Within HSE06, a strontium atom occupying a silicon lattice site in 3C-SiC (Δμi = 0 for all elements, relative to the elemental phases) (remark: not checked against measurements) is found to have a midgap formation energy of 8.11 eV, a defect charge state q (EF at midgap) of 0.00 e, a defect formation energy ΔHD,q (q = +2, EF = EV) of 6.76 eV, a defect formation energy ΔHD,q (q = +1, EF = EV) of 7.22 eV, a defect formation energy ΔHD,q (q = 0, EF = EV) of 8.11 eV and a defect formation energy ΔHD,q (q = -1, EF = EV) of 9.70 eV.
an intermediate complex in the gas-phase oxidative addition reaction of Mo(CO)5 with SiH4 yielding MoH(SiH3)(CO)5 (in the singlet state, with the new bonds and those yet to be cleaved) was studied in PBE0-D3(BJ)//ωB97X-D3(BJ) (remark: not checked against measurements), where its relative enthalpy ΔH at 298 K (isolated reactants taken as zero) equals -79.4 kJ/mol.
Within r2SCAN, a V_O + NH complex near the a-Al2O3/a-InGaZnO4 interface (2.0 Å into the a-Al2O3 from interface 1) (remark: one site in one model; shallow levels aren't counted; a charge that is stable in HSE06 wasn't tried in r2SCAN) is found to have a stable charge state q at EF = EV (amorphous InGaZnO4) of 1 e and a charge state of lowest formation energy at the conduction band minimum of amorphous InGaZnO4 of 0.00 e.
An In atom (bonded to 7 O; 3.89 Å from the defect) at an O vacancy holding two H (charge 0; as two H on metals; the missing O was bonded to 1 In and 3 Zn; nearest metals Zn at 1.9 Å, Zn at 1.9 Å, In at 2.1 Å, Zn at 2.2 Å and In at 3.6 Å) in a-InGaZnO (In:Ga:Zn = 5:1:6) was studied in LAK on r2SCAN geometries (remark: such values missed their lab check, which had only other elements; a learned potential made the glass), where its ¹¹⁵In NMR quadrupolar coupling parameter C_Q equals 224 MHz.